MnCu<sub>5</sub>Ge<sub>2</sub> (space group Amm2, #38) by PBEsol+DMFT (remark: not the ground state) → maximum long-time d-shell magnetic moment in the paramagnetic phase 3.154 μ_B, largest instantaneous d-shell magnetic moment 3.369 μ_B
γ-Ni<sub>2</sub>SiO<sub>4</sub>, Ir on the Si site (Ir<sub>Si</sub>), 1 out of 4 by r2SCAN → net spin magnetic moment per cell 15 μ_B, maximum atom-resolved spin moment 1.647 μ_B
CoAu<sub>2</sub>In<sub>2</sub> (space group P3m1, #156) by SOGGA → electronic density of states near the Fermi level (within about 0.4 eV) 0.795 states/eV per atom, near-E<sub>F</sub> spin polarization -47.52 %, maximum atom-resolved spin moment 1.202 μ_B
AuCu<sub>3</sub> (space group I4/mmm, #139), (100) slab, 5.6 Å thick film by PBEsol (remark: doubtful) → electronic density of states near the Fermi level (within about 0.2 eV) 0.310 states/eV per atom
CaC<sub>4</sub>O<sub>4</sub> (space group I4<sub>1</sub>/amd, #141), (110) slab, 9.7 Å thick film by r2SCAN → CBM depth below vacuum 3.36 eV
CuAl3As2Se2 (space group P-4m2), S substituting for As, 1 in 8 by r2SCAN → substitution energy 0.63 eV
Y2LuScO6 (space group P-6m2), (11-20) surface, 7.2 Å film by PBEsol → theoretical E<sub>gap</sub> 2.86 eV
Ru<sub>2</sub>PtAl<sub>3</sub>, thin film exposing the (101) face, film thickness ~11 Å, {310}-oriented with respect to the parent cubic axes by PBEsol → electronic density of states near the Fermi level (within about 0.2 eV) 0.517 states/eV per atom
HfFe4Pt (space group F-43m), neutral Pt vacancy, 24-atom cell, from the pure elements by PBEsol → E<sub>f</sub> 4.03 eV
WMnAl$_2$O$_8$ (space group Cmmm, no. 65), neutral Mn-on-Al antisite defect, 48-atom cell by PBEsol+DMFT → maximum long-time d-shell magnetic moment in the paramagnetic phase 3.747 μ_B, largest instantaneous d-shell magnetic moment 3.863 μ_B
ZrTiGe<sub>2</sub>O<sub>8</sub> (space group Cmm2, #35) by PBEsol → cell volume per atom 10.5 A^3/atom
PtNi<sub>3</sub> (space group I4/mmm, #139), (100) slab, 5.4 Å thick film by SevenNet-l3i5 (machine-learned potential) → specific surface energy 2.29 J m⁻²